First-principles data

Q: What does r2SCAN+rVV10 give for TlLuOS in P6_3mc, #186?
A: The E_form is -2.32 eV/atom.

Q: What does DFT (r2SCAN) give for MnRhIr in I4mm, #107?
A: The E_form is -0.30 eV/atom.

Q: What does DFT (r2SCAN) give for CdInV2O6 in Pmn2_1, #31?
A: The E_form is -2.15 eV/atom.

Q: What does r2SCAN+U give for chromium(IV) oxide in Pnma, #62?
A: The E_form is -2.00 eV/atom.
Experiment gives CrO2 (P42/mnm) a formation enthalpy of -585 kJ/mol.